Computed values

r2SCAN run on monoclinic Zr3InS (space group C2/m) finished: absorption cross section per particle volume (C_abs/V) for a small sphere immersed in water, 400 to 700 nm = 15 μm²/μm³, absorption cross section per particle volume (C_abs/V) for a small sphere immersed in water, 700 to 1350 nm = 5.7 μm²/μm³
r2SCAN run on tetragonal CaPtAuAl2 (space group P4/nmm) finished: absorption cross section per particle volume (C_abs/V) for a small sphere immersed in water, 400 to 700 nm = 26 μm²/μm³, absorption cross section per particle volume (C_abs/V) for a small sphere immersed in water, 700 to 1350 nm = 3.3 μm²/μm³
r2SCAN run on tetragonal Sr2PdCu4Ge3 (space group P-4m2) finished: absorption cross section per particle volume (C_abs/V) for a small sphere immersed in water, 400 to 700 nm = 27 μm²/μm³, absorption cross section per particle volume (C_abs/V) for a small sphere immersed in water, 700 to 1350 nm = 6.8 μm²/μm³
r2SCAN run on tetragonal U2IrC2 (space group I4/mmm) finished: absorption cross section per particle volume (C_abs/V) for a small sphere immersed in water, 400 to 700 nm = 13 μm²/μm³, absorption cross section per particle volume (C_abs/V) for a small sphere immersed in water, 700 to 1350 nm = 4.2 μm²/μm³